hexagonal MnGa2 (space group P6/mmm) by r2SCAN meta-GGA => density of states within about 0.4 eV of the Fermi energy 0.419 states/eV per atom, Γ-point frequency of the computational cell's topmost phonon branch 242.7 1/cm
rhombohedral Hf2PdTe3Se3 (space group R3) by rVV10 (remark: without LO-TO splitting) => highest-frequency Γ mode without LO–TO splitting 198 1/cm
rhombohedral CdNiC2O6 (space group R-3), -2% biaxial strain in the (0001) plane by TASK => net magnetization 0.20 μ_B/atom
tetragonal ordered Sn0.5Si0.5O2 (space group I-4), -3.6% uniaxial strain along [100] by DD-RSH-CAM => calculated lowest direct bandgap 8.335 eV
orthorhombic RuOI2 (space group Immm) by HSE06+D3(BJ) => wavenumber of the lowest-lying optical phonon at the Brillouin zone centre (negative if imaginary) 69.97 1/cm
trigonal Ti2CrN (space group P-3m1) by HSE06 hybrid DFT => volume 13.1 Å³/atom
delta′-NbN by DFT (PBEsol) (remark: without LO-TO splitting) => highest-frequency Γ mode without LO–TO splitting 661 1/cm
tetragonal Ta3W3N4 (space group P4mm) by PET-OMat-S (machine-learned potential) => single-crystal elastic constant C44 117.4 GPa, polycrystalline Poisson's ratio ν (Hill average) 0.296, longitudinal sound velocity vl (polycrystalline) 5.741 km/s, polycrystalline shear wave velocity 3.088 km/s, ΘD (elastic) 449.8 K